Simulation summary

According to r²SCAN, triclinic CsGaCl3 [P-1, No. 2] has a me* of 0.97 m_e.
According to optB88-vdW, an ultrathin sheet of monoclinic ZrPt2S2Se4 [Cm, No. 8] (1-layer) has a me* of 0.74 m_e.
At the HISS level, triclinic H3CdSI3 [P1, No. 1] shows a me* of 0.30 m_e.
According to HISS, In2SiS2Se [P-1] (remark: doubtful) has a me* of 0.41 m_e.